Calculated properties

Formula & Symmetry & Case & Method & Result \\
\hline
alpha-LiO₈PrW₂ & - & - & r²SCAN & avg. Bader charge (Li) 0.91 e; avg. Bader charge (Pr) 2.36 e; avg. Bader charge (W) 3.08 e; avg. Bader charge (O) -1.18 e \\
Co₉Sc₂Zr & R3̄m & - & r²SCAN & electronic density of states at the Fermi level N(EF) 1.09 per eV per atom \\
ScIrPtAl & F-43m & 193Ir Mössbauer spectrum & r²SCAN & Ir IS vs. Ir metal 0.46 mm/s; Ir quadrupole splitting 0.00 mm/s \\
Al₅CaIr & P4/mmm & - & r²SCAN & elastic constant C11 204 GPa; elastic constant C12 28.5 GPa; elastic constant C13 52.1 GPa; elastic constant C33 160 GPa; elastic constant C44 80.9 GPa; elastic constant C66 46.5 GPa \\
CuSb₅Ti₁₀ & I422 & - & r²SCAN & Ti 3d PDOS per atom integrated over occupied states 3.1; Ti 3d-band center vs. EF (occupied states) -1.46 eV; Cu 3d PDOS per atom integrated over occupied states 9.6; Cu 3d-band center vs. EF (occupied states) -3.41 eV; Sb 5s PDOS per atom integrated over occupied states 1.5; Sb 5s-band center vs. EF (occupied states) -10.55 eV \\
Ba₃Bi₃In & Pnma & - & r2SCAN+rVV10 & electric field gradient Vzz at In -3.04 ×10²¹ V/m²; EFG asymmetry (In) 0.84; unsigned quadrupole coupling constant (QCC) of In 56.7 MHz; highest pure quadrupole resonance frequency of indium 8.89 MHz \\
FeIrNi₂ & I4̄m2 & - & r²SCAN & mean atomic volume 11.9 A^3/atom \\
Ag2OF2 & C2/m & - & r²SCAN & B/G 6.30; longitudinal sound velocity vL 2.45 km/s; S-wave velocity VS 0.89 km/s; average elastic wave velocity vm 1.01 km/s; Debye temperature (ΘD) 120 K; κ_min 0.38 W/mK \\
I₈K₃Tl₄ & C2/m & - & HSE & calculated energy band gap 0.26 eV \\
AuBaMg₃ & P2₁/m & - & r²SCAN & formation energy -0.32 eV per atom \\
I2BrCl & Cmc21 & - & r2SCAN+rVV10 & mean atomic volume 38.4 A^3/atom \\
Zr2Ta & C2/m & - & r²SCAN & electronic density of states at the Fermi level N(EF) 0.88 per eV per atom \\
VNiRhPt & I-4m2 & - & r²SCAN & ε2^inter(3 eV) 22; ε2^inter(5 eV) 6.4 \\
CaNpVO6 & C2/c & - & HSE & calculated minimum vertical gap between the valence and conduction bands 3.48 eV \\
SrNiCoF6 & P-31c & - & r2SCAN+U & nearest-neighbour bond length d(Ni–F) 2.01 angstrom; nearest-neighbour bond length d(Co–F) 2.04 angstrom; nearest-neighbour bond length d(Sr–F) 2.43 angstrom \\
AsH₄NO₂ & P2₁/c & - & r2SCAN+rVV10 & electron effective mass along b 0.60 m0; electron effective mass along a 1.6 m0; me* (⊥ ab) 4.2 m0 \\